Simulation summary

Ni8Ge3Si5 (Cm); GGA-PBEsol; lattice constant a: 11.23 Å; lattice constant b: 6.724 Å; lattice constant c: 5.216 Å; density: 6.981 g/cm³; mean distance to the nearest neighbour: 2.286 Å; β of the conventional cell: 90.04 °
HfMo3N4 (P2/m), -2% biaxial strain in the (001) plane; GGA-PBE; lattice constant a: 4.902 Å; lattice constant b: 2.868 Å; lattice constant c: 5.804 Å; density: 10.63 g/cm³; mean distance to the nearest neighbour: 2.177 Å; shortest distance from Mo to its first shell of neighbours: 2.157 Å
WMo4 (Fmmm, #69), biaxial ε∥ = +1%, (001) plane; GGA-PBE; lattice constant a: 3.199 Å; lattice constant b: 4.529 Å; lattice constant c: 22.18 Å; density: 11.74 g/cm³; mean distance to the nearest neighbour: 2.732 Å; shortest distance from W to its first shell of neighbours: 2.740 Å
MnCo7O12 (P-1, #2); PBE+U; lattice constant a: 6.151 Å; lattice constant b: 6.154 Å; lattice constant c: 6.157 Å
LiNbOH3 (P-1, #2); GGA-PBE; lattice constant a: 4.663 Å; lattice constant b: 5.118 Å; lattice constant c: 5.606 Å; density: 3.171 g/cm³; mean distance to the nearest neighbour: 1.903 Å
vacancy-ordered double perovskite Rb2SnCl6 (Fm-3m, #225); r2SCAN meta-GGA; lattice constant a: 10.16 Å; density: 3.185 g/cm³; mean distance to the nearest neighbour: 2.702 Å [lab value: a = 10.12 Å (K2PtCl6 type (J11))]
Cs2PbHgBr6 (P4/mmm), at 1.5 GPa; GGA-PBE; lattice constant a: 5.764 Å; lattice constant c: 11.30 Å; density: 5.100 g/cm³; mean distance to the nearest neighbour: 3.037 Å
Li2SrTaNbO7 (I4mm, #107), -1% strain applied along the [001] axis; GGA-PBEsol; lattice constant a: 3.953 Å; lattice constant c: 17.90 Å; density: 5.786 g/cm³; mean distance to the nearest neighbour: 2.026 Å; shortest distance from Li to its first shell of neighbours: 2.044 Å; longest distance from Li to its first shell of neighbours: 2.047 Å
In2PbP2 (Cmcm, #63), +0.8% strain applied along the [100] axis; GGA-PBEsol; lattice constant a: 3.251 Å; lattice constant b: 13.36 Å; lattice constant c: 11.23 Å; density: 6.793 g/cm³; mean distance to the nearest neighbour: 2.575 Å; shortest distance from In to its first shell of neighbours: 2.635 Å
Ti8C5 (R-3m, #166), biaxial ε∥ = -0.5%, (11-20) plane; GGA-PBEsol; lattice constant a: 6.056 Å; lattice constant c: 14.65 Å; density: 4.724 g/cm³; mean distance to the nearest neighbour: 2.091 Å; shortest distance from C to its first shell of neighbours: 2.081 Å; longest distance from C to its first shell of neighbours: 2.144 Å [lab value: unstrained Ti8C5 (trigonal ordered, R-3m): a = 6.115, c = 14.9 Å]
FePt2Ni5 (P4/mmm, #123), biaxial ε∥ = +0.75%, (001) plane; GGA-PBEsol; lattice constant a: 5.147 Å; lattice constant c: 3.576 Å; density: 12.96 g/cm³; mean distance to the nearest neighbour: 2.549 Å; shortest distance from Ni to its first shell of neighbours: 2.546 Å; longest distance from Ni to its first shell of neighbours: 2.584 Å
WTiO4 (Cmmm, #65); GGA-PBE; lattice constant a: 6.686 Å; lattice constant b: 6.926 Å; lattice constant c: 2.874 Å; density: 7.378 g/cm³; mean distance to the nearest neighbour: 1.991 Å; shortest distance from O to its first shell of neighbours: 1.972 Å
TiHf2NbC4 (C2/m); r2SCAN meta-GGA; lattice constant a: 10.62 Å; lattice constant b: 3.200 Å; lattice constant c: 5.538 Å; density: 9.783 g/cm³; mean distance to the nearest neighbour: 2.240 Å; β of the conventional cell: 100.0 °
rhombohedral KNbO3 (R3m, #160), +1% strain applied along the [0001] axis; GGA-PBE; lattice constant a: 5.726 Å; lattice constant c: 7.130 Å; density: 4.429 g/cm³; mean distance to the nearest neighbour: 2.070 Å; shortest distance from Nb to its first shell of neighbours: 1.890 Å; longest distance from Nb to its first shell of neighbours: 1.890 Å [lab value: unstrained KNbO3 (perovskite type): density = 4.62 g/cm³ (X-ray cell volume)]
Ga4TeSe3 (P3m1, #156), biaxial ε∥ = +1.6%, (0001) plane; PBE+D3(BJ); lattice constant a: 3.919 Å; lattice constant c: 15.82 Å; density: 5.080 g/cm³; mean distance to the nearest neighbour: 2.497 Å; shortest distance from Ga to its first shell of neighbours: 2.440 Å; longest distance from Ga to its first shell of neighbours: 2.633 Å
HfPtSe4 (P-3m1, #164); rev-vdW-DF2; lattice constant a: 3.736 Å; lattice constant c: 11.52 Å; density: 8.224 g/cm³; mean distance to the nearest neighbour: 2.602 Å; shortest distance from Pt to its first shell of neighbours: 2.526 Å; longest distance from Pt to its first shell of neighbours: 2.526 Å